Ag3 Al1 Ca2 Zn4 (space group P-4m2, tetragonal)
functional: r2SCAN meta-GGA
ε2^inter(0.5 eV): 138
ε2^inter(0.75 eV): 55
ε2^inter(1 eV): 29
ε2^inter(1.25 eV): 23
ε2^inter(1.5 eV): 21
ε2^inter(2 eV): 7.9

Ge1 Ni1 Ta4 (space group I422, tetragonal)
functional: r2SCAN meta-GGA
ε2^inter(3 eV): 17
ε2^inter(5 eV): 10

Ca1 Mg3 Zn8 (space group P3m1, trigonal)
functional: r2SCAN meta-GGA
ε2^inter(3 eV): 11
ε2^inter(5 eV): 2.6

Sr2Pd4AuGe3 (space group P-4m2)
functional: r2SCAN meta-GGA
ε2^inter(0.5 eV): 68
ε2^inter(0.75 eV): 46
ε2^inter(1 eV): 32
ε2^inter(1.25 eV): 21
ε2^inter(1.5 eV): 17
ε2^inter(2 eV): 9.3

GdRh2Si2 (space group I4/mmm)
functional: r2SCAN meta-GGA
ε2^inter(3 eV): 11
ε2^inter(5 eV): 7.1

TiRh2Zn (space group Fm-3m)
functional: r2SCAN meta-GGA
ε2^inter(0.5 eV): 66
ε2^inter(0.75 eV): 55
ε2^inter(1 eV): 44
ε2^inter(1.25 eV): 36
ε2^inter(1.5 eV): 30
ε2^inter(2 eV): 17

Sr2Au2Ga3 (space group C2/m)
functional: r2SCAN meta-GGA
ε2^inter(0.5 eV): 75
ε2^inter(0.75 eV): 48
ε2^inter(1 eV): 29
ε2^inter(1.25 eV): 20
ε2^inter(1.5 eV): 17
ε2^inter(2 eV): 13

LaY2Cu3 (space group P4/mmm)
functional: r2SCAN meta-GGA
ε2^inter(3 eV): 8.1
ε2^inter(5 eV): 8.5

In5 Li1 Y6 (space group Cmmm, orthorhombic)
functional: r2SCAN meta-GGA
ε2^inter(3 eV): 12
ε2^inter(5 eV): 5.4

La1 Ni1 Sn1 (space group C2/m, monoclinic)
functional: r2SCAN meta-GGA
ε2^inter(3 eV): 13
ε2^inter(5 eV): 8.4

Hf1 La2 Pt4 Si3 (space group P-4m2, tetragonal)
functional: r2SCAN meta-GGA
ε2^inter(3 eV): 12
ε2^inter(5 eV): 9.9

Bi5 La3 Mg1 (space group P63/mcm, hexagonal)
functional: r²SCAN+rVV10
ε2^inter(0.5 eV): 53
ε2^inter(0.75 eV): 38
ε2^inter(1 eV): 18
ε2^inter(1.25 eV): 16
ε2^inter(1.5 eV): 17
ε2^inter(2 eV): 20